DFT results

VGeBi [I4mm]; HSEsol; average DOS within approximately ±0.2 eV of the Fermi level 0.600 states/eV per atom; average Fermi velocity 4.699 10⁵ m/s
ordered In0.5Al0.5P0.75Sb0.25 [R3m], +2% biaxial strain in the (11-20) plane; HISS; theoretical E_g^dir 1.246 eV; energy relative to the unstrained structure 9.453 meV/atom; direction-averaged in-plane stress σ_ip (positive for tension) 2.999 GPa
iron germanide (Fe5Ge) [Cmmm]; LDA; net magnetic moment μ 1.74 μB/atom
magnesium silver tin sulfide (MgAg2SnS4) [I-42m]; AM05; m_e* 0.15 m_e
Sr2LaNbO6 [R-3]; r2SCAN+D3(BJ); V/N 15.1 Å^3/atom
ordered Hf2In0.5Al0.5 [P-6m2]; TM; V/N 20.3 Å^3/atom
rubidium lithium rhodium bromide (Rb2LiRhBr6) [P-3m1], +2% uniaxial strain along [11-20]; PBEsol; theoretical energy gap 1.38 eV
InGaB3N5 [Cm]; r2SCAN (remark: doubtful); m_e* 0.55 m_e
intermetallic NbNi2Zn3 [P4/mmm]; PBEsol; bulk modulus B 167 GPa
FrLiHgTeSe [C2221]; HSE06; theoretical energy gap 1.50 eV
ordered AlP0.4As0.4Sb0.2 [Imm2]; LDA; ΔE_f -0.42 eV/atom
KGeP [R3m]; r2SCAN; V/N 25.2 Å^3/atom